AuBa2Ge3Zn4 (space group P-4m2, No. 115) / r2SCAN / mean Ba Bader volume: 25.5 Å3 / mean Au Bader volume: 25.5 Å3 / mean Zn Bader volume: 16.7 Å3 / mean Ge Bader volume: 25.0 Å3
AgMg2Nb2O8 (space group P-1) / r2SCAN / pressure derivative of the band gap: 7.5 meV/GPa / calculated dE_g/d ln V: -0.87 eV / calculated aV (lowest direct gap): -0.82 eV / volume dependence of the magnetic moment, ∂ln m/∂ln V: 0.12 / inverse volume compressibility: 116 GPa
GdO6VYb2 (space group C2/m, No. 12) / r²SCAN+U / shortest V–O bond length: 1.94 Å / shortest Gd–O bond length: 2.23 Å / shortest Yb–O bond length: 2.30 Å
IrLiPbZr (space group F-43m, No. 216) / r²SCAN with spin–orbit coupling / SOC-induced valence-band spin splitting: 0.00 meV / valence-band spin-splitting constant: 0.07 eV Å / conduction-band spin splitting: 220 meV
CoF3Na (space group Pnma, No. 62) / r²SCAN+U / mean Na Bader volume: 8.1 Å3 / mean Co Bader volume: 9.1 Å3 / mean F Bader volume: 13.8 Å3
RuSc2Zn2 (space group I4/mmm, No. 139) / r2SCAN / ε2^inter(3 eV): 15 / ε2^inter(5 eV): 9.0
CsHfRbTe3 (space group C2/c, No. 15) / r²SCAN+rVV10 / principal EFG component Vzz at the Cs site: -5.45 ×10²¹ V/m² / EFG asymmetry (Cs): 0.39 / size of the Cs NMR quadrupolar coupling CQ: 0.452 MHz / Cs NQR frequency ν_NQR (highest line): 0.095 MHz / principal EFG component Vzz at the Rb site: -3.29 ×10²¹ V/m² / EFG asymmetry (Rb): 0.49
NpI2F (space group R3m) / r²SCAN+rVV10 / net magnetization: 0.00 μB per atom
HfZn12 (space group I4/mmm, No. 139) / r2SCAN / elastic modulus c11: 214 GPa / elastic modulus c12: 45.0 GPa / elastic modulus c13: 76.6 GPa / elastic modulus c33: 152 GPa / elastic modulus c44: 69.6 GPa / elastic modulus c66: 50.8 GPa
As3BaSi (space group P1, No. 1) / r²SCAN+rVV10 / number of electrons in occupied 5p states per Ba atom: 6.0 / occupied Ba 5p band centre relative to EF: -13.82 eV / number of electrons in occupied 3p states per Si atom: 2.5 / number of electrons in occupied 4s states per As atom: 1.7 / occupied As 4s band centre relative to EF: -10.53 eV / number of electrons in occupied 4p states per As atom: 3.8
C11H15Cl2NO2 (space group P21, No. 4) / r²SCAN+rVV10 / elastic modulus c11: 23.1 GPa / elastic modulus c12: 7.3 GPa / elastic modulus c13: 8.1 GPa / elastic modulus c22: 14.7 GPa / elastic modulus c23: 12.4 GPa / elastic modulus c33: 24.1 GPa
GaTi2Zr (space group P4/mmm, No. 123) / r2SCAN / ΔHf: -0.33 eV atom⁻¹
NiRu2Ga3 (space group P4/mmm) / r2SCAN / resistivity × MFP, worst axis: 24.5 ×10⁻¹⁶ Ω m²
Na2U3Po6 (space group C2/m) / r²SCAN+rVV10 / ΔHf: -0.81 eV atom⁻¹
Co9TiV2 (space group P4/mmm, No. 123) / r2SCAN / mean Ti Bader volume: 8.8 Å3 / mean V Bader volume: 9.0 Å3 / mean Co Bader volume: 11.8 Å3
C4Ta5Ti (space group C2/m, No. 12) / r2SCAN / elastic modulus c44: 141 GPa / elastic modulus c55: 112 GPa / elastic modulus c66: 134 GPa / elastic modulus c15: -3.6 GPa / elastic modulus c25: 2.8 GPa / elastic modulus c35: 16.2 GPa